Simulation summary

Task: estimate the optB88-vdW result for MgMn2O3 (C2/m).
Answer: theoretical band gap 1.31 eV

Q: What does r2SCAN give for WAs2 (C2/m) (-1.2% biaxial strain in the (010) plane) (remark: without LO-TO splitting)?
A: The highest zone-center phonon frequency is 305 cm-1.

Task: estimate the r2SCAN result for η-AuSn4 (Ccce).
Answer: lowest optical phonon at the zone centre (negative if imaginary) 32.15 cm⁻¹

Q: What does Stillinger-Weber (force field) give for CdZn3Se3Te (Cm)?
A: The volume is 25.3 Å³/atom.

Task: estimate the SG4 result for In5GaAs2Sb4 (P3m1).
Answer: lowest optical phonon at the zone centre (negative if imaginary) 24.31 cm⁻¹

Q: What does DD-PBE0+SOC give for BaCaF4 (Cmc21)?
A: The theoretical smallest direct gap is 11.54 eV.

Q: What does TM give for Pt7Ag (Fm-3m)?
A: The volume is 15.2 Å³/atom.

Task: estimate the r2SCAN result for K2LuTlI6 (R3).
Answer: static dielectric constant 8.2

Q: What does r2SCAN give for Nb2MoPt (Fm-3m)?
A: The density of states within about 0.2 eV of the Fermi level is 1.199 states/eV per atom and the mean Fermi velocity is 3.371 10⁵ m/s.

Task: estimate the rVV10 result for Hg3SbAs2P3 (Cm).
Answer: volume 27.3 Å³/atom

Task: estimate the PBEsol result for PbSi3CGe3 (Amm2) (remark: without LO-TO splitting).
Answer: highest zone-center phonon frequency 637 cm-1

Q: What does PBE0 give for InGaAlP3 (Cc)?
A: The theoretical smallest direct gap is 3.215 eV.